Computed values

ωB97X-D3(BJ) predicts that the gas-phase oxidative addition Ru(acac)2(CO) + HI → RuH(acac)2I(CO) (acac: acetylacetonate) has a Hirshfeld charge q_Ru in reactant 1 of 0.49 e, an I–H bond length (reacting bond, second reactant) of 1.61 angstrom, a Mayer bond order of the second reactant's reacting iodine–hydrogen bond of 0.99 and a Hirshfeld charge on I in the second reactant of -0.06 e.